Computed values

1. Cd4TeSe3 [R3m], (11-20) slab, terminated by Cd4TeSe3 over Cd4TeSe3, from the bulk band edges: HSE06 electron affinity 4.73 eV
2. TlTbS2 [R-3m], (10-14) surface, ending in S over TlTb, from the bulk band edges: HSE06 (remark: 4f levels left out) electron affinity 2.36 eV